Calculated properties

| formula | system | functional | remark | result |
|---|---|---|---|---|
| dissociation of cyclo[CH(CH₂CH₃)CH₂CH₂CH₂CH₂]* into cyclo[C(CH₂CH₃)CH₂CH₂CH₂CH₂]* and H* on the Si-terminated IrSi(011) surface (axes b < a < c) | - | rev-vdW-DF2 | not checked against measurements | reaction energy (each species adsorbed separately) -0.37 eV |
| bare Ru(0001) slab | reaction MoO2Cl2 → MoOCl2* + O* at a full inhibitor layer of 3-hexyne (bound by hexyne → C6H9* + ½ H2; 3.2 per nm²), surface cell area 1.57 nm² | rev-vdW-DF2//r2SCAN+rVV10 | not checked against measurements; the inhibitors move aside, over an unknown barrier | reaction energy (from the separated reactants to the adsorbed products) -0.50 eV |
| Si₅₂N₅₆H₁₆ model of Si-rich a-SiN:H with 13% hydrogen content | reaction Si-H + HF → Si-F + H2 of one molecule with one Si-H bond, lowest value found among bonds of this type | r2SCAN on r2SCAN+rVV10 geometries | the same calculation in r2SCAN+rVV10 missed its lab check on reaction energies; the glass is a bond-switching model | reaction energy (from the free gas and the empty glass, with the by-product removed to the gas, negative if favourable) -1.57 eV |
| borosilicate glass with four B to 15 Si (modelled as Si30B8O72) | reaction Si-O + HF → Si-F + H-O of one molecule with one Si-O bond, at one 1.63 Å bond picked for a low transition state, with the attacked Si bonded to 4 O, and the leaving O to 2 Si at an angle of 133° to the bond | r2SCAN+rVV10 | this method missed its lab check on reaction energies; the glass is a bond-switching model | reaction energy (from the free gas and the empty glass, negative if favourable) -0.17 eV |